Computed values

hydrogen-covered (100) face of Si₀.₅Ge₀.₅ (2×1 phase, one H bound to each dimer atom), band of the antisymmetric C-H stretch of CH3 bonded to N (the lower in wavenumber of 2 such; 9 modes per cell) at the reacting site after the step Si-H* + Hf(NMe2)4 → Si-Hf(NMe2)3* + HNMe2, 1.2 nm² surface cell
functional: PBEsol
remark: not checked against measurements; one random arrangement of the alloy; the product may have lower forms
IR band intensity per simulation cell (electric field along the surface normal): 100 km/mol

(001)-oriented SrNbO₃/P4mm-KNbO₃/SrNbO₃ heterostructure with NbO₂-terminated electrodes under short-circuit boundary conditions, 17 cation planes thick, ending in KO, cubic perovskite SrNbO3 strained to fit the film, abrupt single-domain model, polarity named as it started
functional: r2SCAN+rVV10
remark: not checked against measurements; the film lost most of its polarization as it relaxed; sensitive to the k-mesh; carriers spilled into the film in r2SCAN+rVV10, so barriers and fields reflect a pinned band edge, not the interface; rough, as the potential in the film isn't linear
through-thickness electric field in the film (positive along P, negative against it): 0.0 MV/cm